First-principles data

CCHC(C)CO on Ru(10-11) by r2SCAN+rVV10//rev-vdW-DF2 (remark: the same calculation in rev-vdW-DF2 missed its lab check) → formation energy w.r.t. CH4(g) + H2O(g) + H2(g) 6.01 eV
fluorine incorporated in place of oxygen in a low-density amorphous InGaZnO4 network (mass density 4.75 g/cm³), O site with initial bond lengths O–Zn 1.95, 2.00, 2.05 Å and O–In 2.06 Å, Fermi level at the CBM, chemical potentials from ½F2 and ½O2 by HSE06 (remark: a learned potential made the glass; not checked against measurements; one site in one model) → E_form, charge state +1 -1.08 eV, E_form, charge state -1 0.69 eV